Calculated properties

With LAK, we obtain for Ti₃SrBa₂O₉ (space group P3̄m1) (remark: doubtful: it includes the strain energy of another functional's geometry) a mixing enthalpy with respect to Pm3̄m BaTiO₃ and Pm3̄m SrTiO₃ of 5.181 meV per atom.